Computed values

Crystal & Space group & System & Functional & Result \\
\hline
F|Si3|CH3 at −2.2% strain with 16.5×10¹² holes per cm² & - & - & r²SCAN & Stark shift of the gap 20 meV \\
L12 La₃In & Pm3̄m & (211) face & r²SCAN & work function 2.94 eV \\
CePa3 & Pm-3m & (100) surface & GGA-PBE & surface energy 1.65 J/m2 \\
rhombohedral lead metagermanate & R3̄ & - & HSE06+D3 & formation energy -1.54 eV/atom \\
orthorhombic SrGa₂B₂O₇ & Cmcm & - & PBEsol, Reuss's bound at 300 K & Reuss bulk modulus at 300 K by PBEsol 82 GPa \\
orthorhombic LuIr₂B₂ & Fddd & - & r²SCAN & volume 14.3 Å³/atom \\
orthorhombic Y₂Os₅B₄ & Fmmm & - & r²SCAN & formation energy -0.42 eV/atom \\
cubic CaPt & Pm3̄m & no spin & r2SCAN+rVV10 & volume 20.4 Å³/atom \\
hexagonal Nb₃Mo₂Si₃ & P6₃/mcm & - & r²SCAN & density 7.48 g/cm³; energy above competing phases 72 meV/atom; cohesive energy 6.11 eV/atom; states at Fermi level 0.78 per eV per atom \\
LiYPd2 & Fm-3m & - & r²SCAN & volume 18.1 Å³/atom \\
Si: the Si(001) surface with 1 N and 3 H added, structure e96cd2 & - & - & PBEsol & energy from the start -1.38 eV \\
tetragonal SrBeS₂ & I4̄2d & (110) face & r²SCAN & surface energy 0.34 J/m2 \\
B2 PdCu & Pm3̄m & (210) face & r²SCAN & surface energy 1.85 J/m2 \\
TaVO5 & P4/nmm & - & r²SCAN & calculated band gap 2.23 eV \\
orthorhombic sodium hexafluoroplumbate & Immm & (110) face & DD-RSH-CAM, with the vacuum from r2SCAN+rVV10 & ionisation energy by DD-RSH-CAM 13.10 eV; electron affinity by DD-RSH-CAM 5.45 eV \\
NV⁻ in 3C-SiC ([¹³C] = 2.75%, [²⁹Si] = 1%) & - & - & PBE (216 sites) and PyCCE & nuclear memories per centre 0.461; Ramsey time T2* 1.32 µs; Hahn-echo time T2 1.41 ms \\